Computed values

Hf5TiS6 (P-62m, hexagonal) (+1% (0001) biaxial strain) was studied in DFT (LDA), where its density of states within about 0.4 eV of the Fermi level equals 0.165 states/eV per atom, its energy relative to the unstrained cell equals 2.551 meV/atom and its mean in-plane stress, positive in tension equals 2.692 GPa.

Within MS1, MoSSe (Pnma) is found to have a density of states within about 0.4 eV of the Fermi level of 0.372 states/eV per atom.

FeCoSn2Si2 (C2, monoclinic) was studied in r2SCAN-L, where its density of states within about 0.4 eV of the Fermi level equals 0.693 states/eV per atom.

Within BEEF-vdW, Nb10SnPb (C2/m, monoclinic) ([100] axis strained uniaxially by -2.25%) is found to have a density of states within about 0.4 eV of the Fermi level of 0.877 states/eV per atom, an energy relative to the unstrained cell of 4.155 meV/atom and a uniaxial stress, positive in tension of -2.968 GPa.

Within DFT-HSE06, WPt5 (P2/m) is found to have a density of states within about 0.4 eV of the Fermi level of 0.604 states/eV per atom.

Within DFT-HSE06, Ga2B4As3N3 (P3m1, trigonal) is found to have a density of states within about 0.4 eV of the Fermi level of 0.109 states/eV per atom.

Ta2Nb2Fe (I4/mmm) was studied in HISS, where its density of states within about 0.4 eV of the Fermi level equals 0.732 states/eV per atom, its spin polarisation near the Fermi level equals -3.29 % and its largest spin moment on one atom equals 2.632 μB.

Within DFT-HSE06, Ni6SnSb (P-6m2, hexagonal) is found to have a density of states within about 0.4 eV of the Fermi level of 0.406 states/eV per atom, a shear modulus (Hill average) of 72.05 GPa, a Young's modulus (Hill average) of 191.4 GPa, a highest zone-centre vibration of the computed cell of 260.2 cm⁻¹, an energy of mixing from Ni3Sn and Ni3Sb in the P63/mmc structure of -3.19 meV/atom and a Poisson's ratio (Hill average) of 0.328.

La6AsP2Sb3 (C2/m, monoclinic) was studied in DFT-HSE06, where its density of states within about 0.4 eV of the Fermi level equals 0.100 states/eV per atom and its energy of mixing from La2AsSb and La2PSb in the R-3m structure equals 1.097 meV/atom.

Within DFT-PBEsol, Nb4Mo3Pt (Pmmm, orthorhombic) is found to have a density of states within about 0.4 eV of the Fermi level of 0.724 states/eV per atom.

Pt4Se7S (P3m1, trigonal) was studied in optB88-vdW, where its density of states within about 0.4 eV of the Fermi level equals 0.229 states/eV per atom.

Within LDA (VWN), Ni5PtCo2 (I4/mmm, tetragonal) is found to have a density of states within about 0.4 eV of the Fermi level of 1.440 states/eV per atom, a spin polarisation near the Fermi level of -66.10 % and a largest spin moment on one atom of 1.720 μB.

WSnO4 (Cmmm) was studied in DFT-HSE06, where its density of states within about 0.4 eV of the Fermi level equals 0.222 states/eV per atom.

Mg3ZrTi2Pd6 (Immm) was studied in DFT-r2SCAN, where its density of states within about 0.4 eV of the Fermi level equals 0.723 states/eV per atom.

Within DFT-r2SCAN, CoPt2Ni (C2/m, monoclinic) is found to have a density of states within about 0.4 eV of the Fermi level of 0.779 states/eV per atom, a spin polarisation near the Fermi level of -57.09 % and a largest spin moment on one atom of 2.212 μB.

Ti3C2Ta (P63/mmc, hexagonal) was studied in rev-vdW-DF2, where its density of states within about 0.4 eV of the Fermi level equals 0.610 states/eV per atom.

Within HSEsol, Mn2BiSe (C2/m, monoclinic) is found to have a density of states within about 0.4 eV of the Fermi level of 0.186 states/eV per atom, a spin polarisation near the Fermi level of 29.05 % and a largest spin moment on one atom of 4.555 μB.

SiGe5P6 (Cm, monoclinic) was studied in HSE06+D3(BJ), where its density of states within about 0.4 eV of the Fermi level equals 0.027 states/eV per atom, its highest zone-centre vibration of the computed cell equals 500.6 cm⁻¹ and its energy of mixing from SiP and GeP in the R-3m structure equals 1.801 meV/atom.

antiperovskite La3AlC was studied in DFT-PBEsol, where its density of states within about 0.4 eV of the Fermi level equals 0.806 states/eV per atom.

Mg3Zn5Ge4 (P-43m, cubic) was studied in r2SCAN+D3(BJ)-ATM, where its density of states within about 0.4 eV of the Fermi level equals 0.117 states/eV per atom.

Cd5Se4Te (I4/m, tetragonal) was studied in optB88-vdW, where its density of states within about 0.4 eV of the Fermi level equals 0.399 states/eV per atom.

Within DFT-r2SCAN, Pd9In2Sn (P-3m1, trigonal) is found to have a density of states within about 0.4 eV of the Fermi level of 0.646 states/eV per atom, a highest zone-centre vibration of the computed cell of 196.4 cm⁻¹ and an energy of mixing from Pd3Sn and Pd3In in the Pm-3m structure of 0.615 meV/atom.

Within DFT-r2SCAN, Mo4SiGe (I422) is found to have a density of states within about 0.4 eV of the Fermi level of 0.746 states/eV per atom, a highest zone-centre vibration of the computed cell of 429.8 cm⁻¹ and an energy of mixing from Mo2Si and Mo2Ge in the I4/mcm structure of 14.06 meV/atom.

Within DFT-HSE06, La3Y3Bi3Te2Se (Cm, monoclinic) (at 1 GPa) is found to have a density of states within about 0.4 eV of the Fermi level of 0.383 states/eV per atom.

Sn4GeSe6 (C2/m, monoclinic) was studied in DFT-r2SCAN, where its density of states within about 0.4 eV of the Fermi level equals 0.364 states/eV per atom, its highest zone-centre vibration of the computed cell equals 167.6 cm⁻¹ and its energy of mixing from Sn5Se6 and Ge5Se6 in the C2/m structure equals 4.131 meV/atom.

NbMoRuNi (P-1, triclinic) was studied in DFT-PBEsol, where its density of states within about 0.4 eV of the Fermi level equals 0.796 states/eV per atom.

Within DFT-r2SCAN, Sr2MgIn3 (Cm, monoclinic) is found to have a density of states within about 0.4 eV of the Fermi level of 0.389 states/eV per atom.

Within MS-PBEl, Ga (R-3m, rhombohedral) (at 1 GPa) is found to have a density of states within about 0.4 eV of the Fermi level of 0.269 states/eV per atom.

Within DFT-r2SCAN, Mg6Hf2ZrIn3 (C2/m, monoclinic) (at 6 GPa) is found to have a density of states within about 0.4 eV of the Fermi level of 0.392 states/eV per atom.

Within DFT-PBEsol, PdNi2AgSn2 (Cmmm, orthorhombic) is found to have a density of states within about 0.4 eV of the Fermi level of 0.506 states/eV per atom.

Within optB88-vdW, MnWB4 (Immm) is found to have a density of states within about 0.4 eV of the Fermi level of 0.499 states/eV per atom, a spin polarisation near the Fermi level of 12.28 % and a largest spin moment on one atom of 2.684 μB.

Within DFT-PBEsol, Sc2ZrTiCu8 (I4/mmm) is found to have a density of states within about 0.4 eV of the Fermi level of 0.435 states/eV per atom, a spin polarisation near the Fermi level of 5.18 %, a shear modulus (Hill average) of 50.55 GPa, a Young's modulus (Hill average) of 134.4 GPa, an elastic constant C11 of 254.2 GPa and an elastic constant C12 of 32.93 GPa.